Compound	Space group	Method	E$_f$ [eV per atom]
Cu4 La1 P3	#129	r2SCAN meta-GGA	-0.56